Simulation summary

- Sc3Al2N5 [R-3m], -4.5% biaxial (0001) strain at constant perpendicular cell length: PET-OMat-S (machine-learned potential) energy relative to the unstrained cell 78.45 meV/atom, mean in-plane stress, positive in tension -29.81 GPa
- YCd4PO4 [P4/mmm], (001)-plane biaxial strain: +1.6%: rev-vdW-DF2 (remark: doubtful: it includes the strain energy of another functional's geometry) energy relative to the unstrained cell 8.574 meV/atom
- greenockite (CdS), (10-10)-plane biaxial strain: -1%: vdW-DF-cx energy relative to the unstrained cell 1.042 meV/atom, mean in-plane stress, positive in tension -0.699 GPa
- hexagonal LaCl3 [P63/m], -2.4% biaxial strain in the (0001) plane: DFT (PBE) energy relative to the unstrained cell 4.329 meV/atom, mean in-plane stress, positive in tension -0.988 GPa